First-principles data

When a Pb-for-In substitution in bixbyite In₂O₃ (space group Ia-3, no. 206) (C2-symmetric In site, charge +1) is calculated with DFT-PBEsol, the distance from Pb to O (the 2 nearest O) is 2.15 Å, the stretching force constant between Pb and O (the 2 nearest O) is 7.5 eV/Å², the distance from Pb to O (the 3rd to 4th nearest O) is 2.21 Å, the stretching force constant between Pb and O (the 3rd to 4th nearest O) is 5.1 eV/Å², the distance from Pb to O (the 5th to 6th nearest O) is 2.23 Å and the stretching force constant between Pb and O (the 5th to 6th nearest O) is 4.7 eV/Å².

When a pair made of a Cd-for-Ga substitution and a Sc-for-Ga substitution in GaN (charge 0, spin 1/2, about Cs symmetry, nucleus: Ga with 4 N at 1.93 to 1.95 Å, 1.95 Å from the atom with the most spin, mean of 2 alike) is calculated with DFT-HSE06 (remark: the isotropic part lacks core polarization), the isotropic ⁶⁹Ga hyperfine coupling a is -85.5 MHz and the axial ⁶⁹Ga hyperfine coupling b (A∥ = a + 2b) is 1.16 MHz.

We ran DFT-r2SCAN on O diffusion in bulk fcc Ag (remark: this method missed its lab check) and found that its energy of the substitutional O above the most stable state of O there is 0.38 eV and its energy of the interstitial O above the most stable state of O there is 0.00 eV.

We ran PBEsol on HSE06 geometries on an In vacancy with added H (charge +1; spin moment 1 μB; 1.6 Å into the amorphous In3GaZn2O8 from the interface; nearest its centre are Zn at 1.1 Å, O at 1.6 Å and O at 2.0 Å) in a stack of amorphous Al2O3 on amorphous In3GaZn2O8 (remark: atoms' shifts narrowly missed their lab check; one small model of the interface; the passivant doesn't stay bonded at the defect) and found that its initial-state Ga 2p binding-energy shift caused by the defect (one atom 3.2 Å from the defect's centre) is 0.45 eV, its initial-state In 3d binding-energy shift caused by the defect (one atom 3.2 Å from the defect's centre) is 0.27 eV, its initial-state O 1s binding-energy shift caused by the defect (one atom 3.5 Å from the defect's centre) is 2.60 eV, its initial-state O 1s binding-energy shift caused by the defect (one atom 3.6 Å from the defect's centre) is 3.27 eV, its initial-state In 3d binding-energy shift caused by the defect (one atom 3.7 Å from the defect's centre) is -0.02 eV and its initial-state Al 2p binding-energy shift caused by the defect (one atom 3.9 Å from the defect's centre) is 0.39 eV.

We ran HSE06 on r2SCAN geometries on heavily doped AlAs (F-43m) with 3.12% substitution of Al by Cd ([Cd] = 6.8×10²⁰ cm⁻³) (periodic array of neutral dopants, at the undoped r2SCAN lattice, no spin-orbit coupling) (remark: not checked against measurements) and found that its Fermi level below the valence band edge (undoped host with as many holes in rigid bands) is 0.150 eV and its density of states at the Fermi level (undoped host with as many holes in rigid bands) is 6.7e+21 per eV per cm³.

We ran RPBE//rev-vdW-DF2 on the reaction Ru(cymene)(chd)* → Ru(cyclo[CH2CHCHCHCHCH])(cymene)* + H* on Ru(0001) precovered with 5.0 O per nm² (1.59 nm² cell, chd: 1,3-cyclohexadiene, cymene: p-cymene) (remark: the reactant is unbound in this method, so this means little) and found that its activation barrier from the adsorbed reactant is 1.11 eV.

When a Zn atom (bonded to 4 O; to 3 O without the defect; 3.92 Å from the defect) at interstitial H (charge +1; as a hydroxyl; nearest metals Ga at 2.4 Å, Zn at 2.5 Å, Ga at 2.6 Å, Ga at 3.0 Å and Ga at 3.1 Å) in amorphous oxide of Ga and Zn in the atomic ratio 2:1 is calculated with HSE06 on r2SCAN geometries (remark: such values missed their lab check; a learned potential made the glass), the quadrupole coupling C_Q of ⁶⁷Zn is 15.0 MHz.

We ran HSE06-D3(BJ)//r2SCAN+rVV10 on the etch step O2(g) → O (on 1 Mo and 1 S) + O (on 3 Mo) (O2 breaking its O-O bond) on defective monolayer MoS₂ (one top-layer V_S per 16 top S sites) (1.40 nm² cell) (remark: not checked against measurements; a lower path may exist; a spin crossing wasn't calculated) and found that its activation barrier (from the adsorbed state) is 1.38 eV, its transition-state energy (relative to the separated reactants) is -0.67 eV and its reverse barrier is 2.97 eV.